Simulation summary

compound & space group & case & method & result \\
\hline
YZr4Ru5 & P4/mmm & Sc substituting for Y, 1 in 4 & GGA-PBEsol & DOS within ~0.4 eV of E$_{F}$ 0.330 states/eV per atom \\
chromium disulfide & R3m, rhombohedral & - & LDA & m$_{h}$* (harmonic average over directions) 1.515 m_0 \\